Simulation summary

With DFT-r2SCAN, we obtain for MgPtSn in F-43m an electron-phonon coupling constant λ of 0.349 and an electron mean free path λ (300 K) of 14.24 nm.
Calculations on Sc2S in P-3m1 (+3.6% uniaxial strain along [1-100]) with TM yield a volume per atom of 20.8 Å^3/atom.